SrRhZn (space group P4/nmm) by r2SCAN meta-GGA → mean Bader charge on strontium atoms 1.26 e, mean Bader charge on rhodium atoms -0.92 e, mean Bader charge on zinc atoms -0.34 e